* D022 TaPd3 (space group I4/mmm), Re substituting for Pd (site 2 of 2), 6.67% Re: DFT (r2SCAN) cell parameter a 3.940 Å, unit-cell parameter c 7.868 Å, mean distance between the dopant and its 12 nearest neighbours 2.767 Å, per-atom volume change ΔV/V0 0.568 %
* cubic Ir2HfMg(110) (space group #225), t_film = 6.7 Å: MS1 (remark: doubtful) density of states within about 0.2 eV of the Fermi energy 0.573 states/eV per atom
* hexagonal Zn3Mo(0001) (space group #194), t_film = 4.4 Å: DFT (r2SCAN) nearest-neighbor distance averaged over all atoms 2.529 Å, z_max − z_min of the slab's atomic positions 2.807 Å, minimum nearest-neighbour distance 2.518 Å
* tetragonal ordered Hf0.2Ti0.8C(110) (space group #139), t_film = 8.7 Å: DFT (PBEsol) surface formation energy 1.8 J/m2
* trigonal Al2CrNb3C2(11-20) (space group #156), t_film = 7.6 Å: PET-OMat-S (machine-learned potential) surface formation energy 2.4 J/m2
* orthorhombic VMgO3 (space group #63), Nb replacing Mg, 1/6 substitution: DFT (PBEsol) cell parameter a 5.274 Å, b 10.19 Å, unit-cell parameter c 5.259 Å, mean distance between the dopant and its 5 nearest neighbours 2.019 Å, per-atom volume change ΔV/V0 1.948 %
* trigonal SrSiV2O8(10-10) (space group #147), t_film = 9.2 Å: PET-OMat-S (machine-learned potential) surface formation energy 0.6 J/m2
* Al5PSb4 (space group I-4), neutral P vacancy, 40-atom cell: DFT (r2SCAN) net spin magnetisation per cell 1 Bohr magnetons, largest on-site spin moment 0.089 Bohr magnetons
* MgAgSn (space group F-43m), (110) surface, 18.2 Å film: hybrid DFT (HSE06) (remark: doubtful: it includes the strain energy of another functional's geometry) surface formation energy 0.8 J/m2
* tetragonal NiPd4Fe4(001) (space group #139), t_film = 5.4 Å: PET-OMat-S (machine-learned potential) surface formation energy 1.8 J/m2
* monoclinic Al3Pd7(110) (space group #12), t_film = 7.7 Å: DFT (PBEsol) surface formation energy 1.9 J/m2
* GaAl3P2As2 (space group P-4m2), In substituting for Al (next to 4 As), 1 in 12: TPSS (remark: doubtful: it includes the strain energy of another functional's geometry) ΔE_sub 0.8 eV
* cubic Ti3Se (space group #223): DFT (r2SCAN) formation energy from the elements -0.4 eV per atom
* tetragonal ZnRu2Y3(110) (space group #123), t_film = 4.8 Å: DFT (LDA) (remark: doubtful) density of states within about 0.2 eV of the Fermi energy 1.041 states/eV per atom
* Bi2WO6 (space group P42/mnm), neutral Bi-on-W antisite, 36-atom cell, from the pure elements: r2SCAN+D3(BJ) E_f 6.3 eV
* In2AuCoSb2, (11-20) film, about 9 Å thick (on the ordered crystal's own axes), with Ag for the outermost In: DFT (PBEsol) nearest-neighbor distance averaged over all atoms 2.582 Å, thickness t measured between outermost atomic centres 6.952 Å, substituent–host NN distance in the slab 2.659 Å
* NbVMo2 (space group Fm-3m), (110) surface, 8.8 Å film: DFT (r2SCAN) nearest-neighbor distance averaged over all atoms 2.626 Å, z_max − z_min of the slab's atomic positions 6.674 Å, minimum nearest-neighbour distance 2.561 Å
* tetragonal RhWTi2(110) (space group #123), t_film = 6.6 Å: DFT (PBEsol) surface formation energy 2.7 J/m2
* tetragonal Fe2ThGe2(101) (space group #139), t_film = 3.8 Å: rVV10 (remark: doubtful: it includes the strain energy of another functional's geometry) surface formation energy 1.6 J/m2
* Al3Co2RhHf3, film, in (10-10) orientation,, ~12 Å thick, indexed on the ordered crystal's axes: DFT (r2SCAN) calculated band-gap energy 0.0 eV
* orthorhombic ordered Cs0.5K0.5AcCl4 (space group #74): PET-MAD-S 1.6 (machine-learned potential) incompressibility 26 GPa
* CsBiSTe (space group R3m), (11-20) surface, 10.9 Å film: HLE17 EA 3.2 eV
* hexagonal pentaniobium trisilicide, Co replacing Si, 1/12 substitution: r2SCAN+rVV10 ΔE_sub 1.8 eV
* trigonal Zn2Au2YMg(11-20) (space group #164), t_film = 4.4 Å: DFT (r2SCAN) surface formation energy 1.1 J/m2
* hexagonal MoTiCN (space group #186), neutral Mo on the Ti site, 32-atom simulation cell: r2SCAN+D3(BJ)-ATM density of states within about 0.4 eV of the Fermi energy 0.457 states/eV per atom, spin polarisation of the electronic states near the Fermi level -9.97 %, net spin magnetisation per cell 6.185 Bohr magnetons, largest on-site spin moment 0.502 Bohr magnetons
* cubic double perovskite strontium aluminum tantalate, vanadium replacing Al, 1/4 substitution: LDA+U net spin magnetisation per cell 2 Bohr magnetons, largest on-site spin moment 1.746 Bohr magnetons
* hexagonal Zn3Ni2Zr (space group #191), neutral Ni on the Zn site, 36-atom simulation cell: HSE03 density of states within about 0.4 eV of the Fermi energy 0.498 states/eV per atom
* MgAg6Al (space group P4/mmm), neutral Ag-on-Al antisite, 32-atom cell: DFT (PBEsol) density of states within about 0.4 eV of the Fermi energy 0.285 states/eV per atom
* monoclinic Ti5O2(001) (space group #15), t_film = 10.7 Å: hybrid DFT (HSE06) calculated band-gap energy 0.0 eV
* tetragonal KCO (space group #139): hybrid DFT (HSE06) mean atomic volume 17 Å³/atom
* Ti3In (space group Pm-3m): r2SCAN+SOC density of states within about 0.2 eV of the Fermi energy 1.018 states/eV per atom
* hexagonal tricalcium silicate (space group #186): hybrid DFT (HSE06) calculated width of the largest electronic gap close to EF 4.455 eV, calculated occupied-unoccupied gap 4.455 eV